A substitutional Sr impurity at the Hf site in polar orthorhombic hafnium oxide (space group Pca2₁, No. 29) (charge -1, spin 1/2, about C1 symmetry, nucleus: O with 1 O at 2.07 Å, 2 Hf at 2.08 Å and 1 Sr at 2.33 Å, with the most spin) was studied in HSE06 (remark: this charge is never the stable one; the electron may be partly the host's own), where its principal ¹⁷O hyperfine value (smallest in size) equals 41.7 MHz, its principal ¹⁷O hyperfine value (middle in size) equals 42.8 MHz, its principal ¹⁷O hyperfine value (largest in size) equals -249 MHz and its core-polarization part of the isotropic ¹⁷O hyperfine coupling equals 83.1 MHz.
A Si atom (in H5N2Si; bonded to 2 H and N, and to O of the surface) of the adsorbed product of the step O-SiH3* + N2H4 → O-SiH2(NHNH2)* + H2 (earlier: SiH3(NiPr2) binds at O-H and loses NiPr2 as HNiPr2) on (101)-oriented α-cristobalite SiO₂ with a single-silanol surface concentration of 4.9 × 10¹⁴ cm⁻² (adsorbate coverage of 0.61 per nm²) was studied in r2SCAN ΔSCF on r2SCAN+rVV10 geometries (remark: its lab check passed, but had no case like this; the product may have lower forms), where its core-level Si 2p3/2 binding energy (from the vacuum level of the adsorbate-free surface, calibrated to one measured line) equals 107.43 eV, its core-level Si 2p3/2 binding-energy shift (relative to the substrate's own line) equals -1.21 eV, its initial-state part of the Si 2p3/2 shift (relative to the substrate's own line) equals -1.20 eV and its final-state (screening) part of the Si 2p3/2 shift (relative to the substrate's own line) equals -0.01 eV.